{"compound": "CaSrMn₂O₆", "space_group": "P4/mmm, #123", "method": "GGA-PBE", "remark": "not the ground state", "ΔH_f [eV per atom]": -2.24}
{"compound": "Nb₂Mo₂S₃Se₅", "space_group": "P3m1, #156", "method": "PBE+D3(BJ)", "remark": "doubtful", "DOS within ~0.4 eV of E_F [states/eV per atom]": 0.371}